Computed values

ωB97X-D3(BJ) gives the gas-phase protolysis RuF5 + CH3OH → Ru(CH3O)F4 + HF an entropy change from the separated reactants to the quartet transition state at 298 K and 1 bar of -166.6 J/(mol K) and a ZPE contribution to the activation enthalpy ΔH‡ from separated reactants, quartet path of -1.7 kJ mol⁻¹.
r2SCAN ΔSCF predicts that a Tc_Zr center in monoclinic O₂Zr in P2₁/c (charge +3, atom: O with 1 Tc at 1.79 Å and 2 Zr at 2.31 to 2.36 Å, 1.8 Å from the defect) (remark: such values missed their lab check) has an initial-state O 1s binding-energy shift with respect to the corresponding site in the pristine crystal of 2.80 eV.